| Compound | Space group | Case | Method | Remark | Result |
|---|---|---|---|---|---|
| initially unpassivated nickel (111) surface with hydrogen adsorbed to an areal density of 19.2 atoms/nm² | - | reaction H(g) → H(surface), surface area of 0.62 nm² per cell | RPBE//r2SCAN+rVV10 | r2SCAN+rVV10 missed its lab check; its electronic state is in doubt | mean reaction energy (from zero up to this coverage) -2.61 eV |
| WC | P-6m2 | free-standing 1.21 nm diameter [2-1-10] nanowire, 32 atoms per unit cell, composition W$_{16}$C$_{16}$, T = 300 K, transport along the wire axis | RPBE on rescaled r2SCAN geometries | not checked against measurements; functionals differ widely on its moments; its moments gain little, and may vanish with more k-points | ballistic conductance 7.45 G₀; ballistic conductance per cross-sectional area 0.497 ×10¹⁵ S/m²; ratio to the bulk's ballistic conductance per area 1.81; ratio to the bulk's conductivity (at the same constant relaxation time) 1.18; share of the ballistic conductance in the majority spin channel 48 % |
| the reaction Ti(Cp)* → Ti* + (Cp)* on Si-terminated C49-TiSi2(021) (axes a < c < b) | - | - | harmonic transition-state theory on optB88-vdW//rev-vdW-DF2 | the same calculation in rev-vdW-DF2 missed its lab check on barriers; no saddle, and the path may rise further | log10 of the forward rate constant in s⁻¹ (200 °C) -11.8; log10 of the forward rate constant in s⁻¹ (300 °C) -7.5; log10 of the forward rate constant in s⁻¹ (400 °C) -4.4; log10 of the backward rate constant in s⁻¹ (300 °C, per site at unit coverages) 9.8 |
| half-monolayer (2×1) phase of O in triply coordinated sites on Mo(110) | - | Br atom (bonded to 3 Mo of the surface) of reacted HBr (split into Br (on Mo) and H (on Mo)), 0.89 nm⁻² coverage | r2SCAN+rVV10 | other products may be lower | shortest bond length Br-Mo (to the surface) 2.64 Å; longest bond length Br-Mo (to the surface) 2.74 Å; height above the adsorbate-free surface's top heavy atom 1.0 Å |
| ZnInGaO$_{4}$ | R3m | substitutional Y impurity at the In site ($\mathrm{Y_{In}}$), ordered structure, neutral defects, concentration 1 × 10²⁰ cm⁻³, directionally averaged | r2SCAN + T-matrix and Boltzmann transport | this method missed its lab check; the real, disordered material conducts heat much less well; probably a little high, from the phonon mesh | reduction of the lattice thermal conductivity at 300 K 2.5 %; added thermal resistivity at 300 K 1.0 m K/kW |
| hydroxylated (-111) surface of monoclinic ZrO$_{2}$, with 4.5 bridging OH groups per nm² | - | reaction [C6H5N]H* + Ru(EtCp)2 → [C6H5N]Ru(EtCp)* + EtCpH (Ru(EtCp)2 = bis(ethylcyclopentadienyl)ruthenium) at a full inhibitor layer of aniline (bound by aniline + OH* → C6H6N* + H2O; 2.3 per nm²), less one molecule per cell,, A = 1.33 nm² per cell | r2SCAN+rVV10 | - | reacting H-C distance at the transition state 1.29 Å; reacting Ru-N distance at the transition state 2.21 Å; reacting N-H distance at the transition state 1.47 Å; reacting Ru-C distance at the transition state (shortest of 5) 2.15 Å; reacting Ru-C distance at the transition state (longest of 5) 3.16 Å |
| gas-phase dissociative electron attachment e⁻ + Ge(NHMe)(NEtMe) → Ge(NHMe)⁻ + NEtMe | - | - | ωB97M-V//ωB97X-D3(BJ) | not checked against measurements; a ground state's spin is unsure | thermochemical threshold energy at 0 K 2.82 eV |
| AlN | P6$_{3}$mc | N vacancy at the threading screw (c-type) dislocation, [0001] Burgers vector, [0001] line, energetically preferred core among those found, defect–defect distance along the line 10.0 Å | HSE06 on r2SCAN geometries | the same calculation in r2SCAN missed its lab check in Si | binding energy to the dislocation (positive if they attract, Fermi level 1.8 eV above the valence band) 3.58 eV; binding energy to the dislocation (positive if they attract, Fermi level 3.94 eV above the valence band) 4.83 eV |
| fcc Al(111) capped with a thin melt-quenched SiC layer | - | film areal density 43×10¹⁴ cm⁻², averaged over 2 structural models, A = 111 Å² | PBEsol + Boltzmann transport | the same calculation in r2SCAN missed its lab check; a learned potential made the layer | diffuseness 1 - p of electron scattering (share of drift momentum lost, 0 if specular) 0.963; added resistivity times thickness per surface of a thick film 8.60 μΩ cm nm |
| a-SiO$_{2}$ with a surface OH coverage of 4.1 per nm² | - | reaction [C2H2N3]* + HfCl4 → Cl* + [C2H2N3]HfCl3 at a full inhibitor layer of 1,2,4-triazole (bound by triazole + OH* → C2H2N3* + H2O; 3.4 per nm²), 10 Pa gas pressure, 1.45 nm² cell | transition-state theory on r2SCAN+rVV10 | not checked against measurements; one patch of a glass that a learned potential made; the slab has a lower form; with estimated vibrations | Arrhenius activation energy of desorption of the gaseous product (250 °C) 0.87 eV; log10 of the prefactor of desorption of the gaseous product in s⁻¹ (250 °C) 19.2; log10 of the rate constant of desorption of the gaseous product in s⁻¹ (250 °C) 10.8 |
| fluorinated α-Al2O3(1-102), with 8.2 terminal F and 8.2 bridging F per nm² | - | surface Al atom (bonded to 5 O and F; 3.2 Å below the surface's top heavy atom; one of 10 alike) | r2SCAN on r2SCAN+rVV10 geometries | the surface is metastable, as it has a lower form | Bader charge of Al (ground state) 2.52 e; Bader charge of Al (with the core hole, counting its charge) 2.98 e |
| fcc Al Σ13(510)[001] STGB | - | - | PBEsol | not checked against measurements; the work of separation may be too high | work of separation 1.78 J/m² |
| monoclinic HfO2 | P21/c | Lu on Hf's site, net spin 1 μB at charge 0 and 0 μB at charge -1 | DD-r2SCAN | the same atoms are lower as another defect; the host also self-traps holes; such values missed their lab check | vertical photoionization energy (hole release from charge 0) 2.32 eV |
| amorphous InGaZnO_x (In/Ga/Zn molar ratio 3/2/1) | - | O atom (bonded to 2 In and 1 Ga at 1.85 to 2.12 Å), melt-quench model no. 2, without defects | r2SCAN with semicore states | such values missed their lab check; a learned potential made the glass | quadrupole coupling C_Q of ¹⁷O 4.30 MHz |
| Hf$_{0.5}$Zr$_{0.5}$O$_{2}$ in the tetragonal P42/nmc phase with 6.25% titanium substitution on the cation sublattice | - | in-plane cell vectors of the polar phase's (111) plane scaled by +1% biaxial strain, own orientation of lowest energy, one special quasi-random Hf$_{15}$Zr$_{15}$Ti$_{2}$O$_{64}$ cell | LDA | the same calculation in r2SCAN+rVV10 missed its lab check | mean static permittivity (at fixed strain) 46.5; static permittivity normal to the film (at fixed strain, with its fourfold axis at about 55° to the film's normal) 39.1; lowest principal static permittivity (at fixed strain) 20.1; middle principal static permittivity (at fixed strain) 51.0; highest principal static permittivity (at fixed strain) 68.6 |
| the reaction Ru(C2H5)* → Ru(C2H4)* + H* on Ru(10-11) | - | - | harmonic transition-state theory on optB88-vdW//rev-vdW-DF2 | the same calculation in rev-vdW-DF2 missed its lab check on barriers; the barrier may be too low, as DFT didn't follow the whole path | log10 of the forward rate constant in s⁻¹ (200 °C) 9.3; log10 of the forward rate constant in s⁻¹ (300 °C) 9.9; log10 of the forward rate constant in s⁻¹ (400 °C) 10.2; log10 of the backward rate constant in s⁻¹ (300 °C, per site at unit coverages) 7.5 |
| Si–N bond-breaking reaction of Si(NHSiH$_{3}$)$_{2}$F-NHSiH$_{3}$ (a cluster representing silicon nitride) with HF and HCl in water | - | explicit solvation by 3 extra waters, 1 molar etchant in preassociated form, associative channel | LC-ωPBE-D3(BJ)/SMD//B3LYP-D4 | this method missed its lab check; ωB97M-V's Si-N barriers are far below those from measured etch rates | Gibbs energy barrier at 25 °C (largest rise from the reactants or any minimum reached first) 49.6 kJ/mol; log10 of the Eyring rate per bond in s⁻¹ (25 °C, 1 mol/L of preassociated etchant) 4.1 |
| the aqueous half-reaction [Ir(OH)2(H2O)4]²⁺ + H⁺ + e⁻ ⇌ [Ir(OH)(H2O)5]²⁺ | - | - | ωB97M-V/C-PCM//B3LYP-D4 with no outer waters | the same calculation in ωB97M-V/SMD missed its lab check | standard reduction potential vs SHE 1.47 V |
| S occupying a Si site at the coincidence-site-lattice Σ5 (310)[001] symmetric tilt boundary in fluorite CoSi$_{2}$ | - | solute concentration at the boundary of 1 atom/0.89 nm² | PBEsol | not checked against measurements; the fracture surfaces are metastable | Rice-Wang change in the work of separation per solute atom (negative if embrittling) (solute at its most stable site on either fracture surface) -1.09 eV |
| atomic O adsorbed on Ni/Si-terminated NiSi(111) precovered with 10.4 O per nm² | - | in-plane cell area 1.16 nm² | rev-vdW-DF2 | this method missed its lab check on clean surfaces; the surface itself rearranges; the layer rearranges into a lower form than its reference; the layer has a lower arrangement that the search missed; the search may have missed a lower arrangement of the layer; may include a further rebuilding of the surface | formation energy (against H2O(g) and H2(g)) -1.56 eV; change in adsorption energy from the clean surface (positive if weaker) -0.27 eV |
| the gas-phase dissociative electron attachment e⁻ + TeCl2 → TeCl⁻ + Cl | - | - | PBE0-D3(BJ)//ωB97X-D3(BJ) | not checked against measurements | thermochemical threshold energy at 0 K 0.30 eV |
| gas-phase reaction ZnHF → ZnH + F | - | - | ωB97M(2)//PBE0-D3(BJ) | - | bond dissociation enthalpy at 298 K 536.2 kJ/mol |
| complexation of aqueous [Sn(HO$_{2}$)(OH)$_{3}$(H$_{2}$O)$_{2}$] by H$_{2}$O$_{2}$ to form [Sn(HO$_{2}$)$_{2}$(OH)$_{2}$(H$_{2}$O)$_{2}$] with loss of H$_{2}$O | - | ligand, in any protonation state: peroxide | DLPNO-CCSD(T)/CBS//B3LYP-D4 plus ωB97M-V/SMD solvation with no outer waters | not checked against measurements, and ωB97M-V/SMD's mean absolute error on binding constants is 8.1 log units | log10 of the equilibrium constant at 25 °C -1.9 |
| a-In-Zn-O (cation ratio In:Zn = 1:1) | - | Zn atom (bonded to 4 O; 2.66 Å from the defect) at interstitial H (charge -1; as a hydroxyl; nearest metals Zn at 2.7 Å, In at 2.7 Å, In at 2.8 Å, Zn at 2.8 Å and In at 3.0 Å) | HSE06 on r2SCAN geometries | such values missed their lab check; a learned potential made the glass; it may ionize in a larger cell; metals trap two of the electrons, and in HSE06 such forms are almost never as stable as charge +1; includes a lasting rearrangement of the glass; the sign means little, as η is near 1 | quadrupole coupling C_Q of ⁶⁷Zn 26.8 MHz |